Zr5Mo [C2/m], (011) surface | DFT-r2SCAN | surface energy 1.78 J/m2